Calculated properties

When AgAu3Hg3Mg2 in Cm, #8 is calculated with WC, the density of electronic states g(E) within roughly 0.4 eV on either side of the Fermi level is 0.237 states/eV per atom.

We ran PET-OMat-S (machine-learned potential) on a neutral Ga vacancy (site 2 of 2) in In4Ga2As5Sb in P1 (24-atom cell, from the pure elements) and found that its E_form is 1.95 eV.